crystal & symmetry & method & result \\
\hline
Hf5N5Zr & No. 12 & r²SCAN & electrons per atom (filled shells, Hf 5d) 2.6; band centre from the Fermi level (filled shells, Hf 5d) -3.67 eV; electrons per atom (filled shells, Zr 4d) 2.5; band centre from the Fermi level (filled shells, Zr 4d) -4.41 eV; electrons per atom (filled shells, N 2p) 4.1; band centre from the Fermi level (filled shells, N 2p) -5.64 eV \\
AgF6PdPt & No. 102 & r²SCAN & sizes of spin moments (with spin-orbit coupling, Pd) 0.90 μB; net spin moment (with spin-orbit coupling) 0.99 μB per formula unit \\